Calculated properties

With DFT-PBEsol, we obtain for TaMoN₂ (#164) a ρ of 12.42 g/cm3, a ⟨d_NN⟩ of 2.184 angstrom, a lattice parameter a of 2.865 angstrom, a c of 5.736 angstrom and a mean bond length between the Ta site and its 6 nearest neighbours of 2.199 angstrom.
With DFT-PBE, we obtain for Fe (I4/mmm) (+1.6% uniaxial strain along [100], other dimensions held) a ⟨d_NN⟩ of 2.418 angstrom, a d_min(Fe–first shell) of 2.418 angstrom and a largest Fe–ligand distance in the first coordination shell of 2.520 angstrom.
Calculations on AsNbS₄ (#82) with MACE-MPA-0 (machine-learned potential) yield a lowest zone-centre optic mode frequency (negative when imaginary) of -44.42 cm-1.
Calculations on WSe3 (P4/ncc) (-1% biaxial strain in the (001) plane) with r2SCAN+rVV10 yield an effective mass of electrons of 0.32 m0.